r2SCAN+rVV10 predicts that Tl5Te2Cl (I4/mcm) has an average volume per atom of 32.0 Å³ per atom.
r2SCAN predicts that FeCuF7 (P-1) has a net spin moment of 0.00 μB per atom.
r2SCAN gives FeV3 (Pm-3n) a net spin moment of 0.00 μB per atom.
r2SCAN gives PbNaSb (P6_3mc) a net spin moment of 0.00 μB per atom.
r2SCANh predicts that Cu2MgZrO4 (I-4m2) has a computed bandgap of 1.03 eV.
PBE predicts that K3I2BrF10 (Cmmm) has a net spin moment of 0.00 μB per atom.
r2SCAN predicts that the PdY (110) surface (Pm-3m) has a specific surface energy of 1.10 J m⁻².
PBE predicts that V2Ta8Os2O7 (Cmmm) has a net spin moment of 0.00 μB per atom.
r2SCAN+U gives Cr7O12 (R3c) a theoretical density of 4.88 g cm⁻³ and a DOS at E_F of 0.079 per eV per atom.
evGW0 gives Pt3Li2S4 (Immm) a computed bandgap of 1.76 eV.
r2SCAN+rVV10 predicts that SnPSeS2 (Pc) has a net spin moment of 0.00 μB per atom.
r2SCAN predicts that Pd2Sc (Immm) has a net spin moment of 0.00 μB per atom.
r2SCAN+rVV10 predicts that AgK3Cs2As2 (C222_1) has a theoretical density of 3.55 g cm⁻³, a formation energy ΔE_cp relative to the most competing phases of 14 meV per atom and a cohesive energy of 2.18 eV/atom.
r2SCAN gives LiMnFeO3 (C2221) an average volume per atom of 11.5 Å³ per atom.
PBE predicts that La2CoVO6 (P21/c) has a computed bandgap of 0.00 eV.
r2SCAN+rVV10 gives Al2Ge2O9H4 (P1) a formation energy per atom of -2.02 eV/atom.
r2SCAN+D4 predicts that As4O3S3 (R-3) has a net spin moment of 0.00 μB per atom.
r2SCAN+rVV10 predicts that SnPtHf (F-43m) has a B_0 of 158 GPa.
r2SCAN gives KB2H7 (Imm2) an average volume per atom of 11.8 Å³ per atom.
r2SCAN gives Cu2S (C2/c) a computed bandgap of 0.06 eV. Measurements on Cu2S (phase not stated) find a band gap of 1.2 eV (0 K).
LDA against the same mixture gives TiHg2I6 (P-1) (compare: mixture) an energy above the competing phase assemblage in the local-density approximation of 52 meV per atom.
HSE06 gives Hf2CuN3 (Cmc2_1) a net spin moment of 0.00 μB per atom.
r2SCAN gives La2O2Se (P-3m1) a theoretical density of 6.20 g cm⁻³, a formation energy ΔE_cp relative to the most competing phases of -117 meV per atom and a cohesive energy of 6.61 eV/atom.
r2SCAN predicts that Co2Gd2GeC (Immm) has a theoretical density of 8.36 g cm⁻³, a formation energy ΔE_cp relative to the most competing phases of 63 meV per atom, a cohesive energy of 5.26 eV/atom and a DOS at E_F of 0.54 per eV per atom.